Calculated properties

formula; symmetry; method; remark; energy of mixing from BaO4Br2 and BaO4I2 in the Ccce structure [meV/atom]
Ba2O8I3Br; C2, monoclinic; GGA-PBEsol; doubtful: the cell and its end members may not have kept one structure; 1.009